First-principles data

Calculations on Ca1 Ga4 Pt6 Sr1 [P6/mmm, No. 191] with r2SCAN+SOC yield a SrPt3Ga2–CaPt3Ga2 mixing energy (P6/mmm endmembers as reference) of 1.027 meV/atom.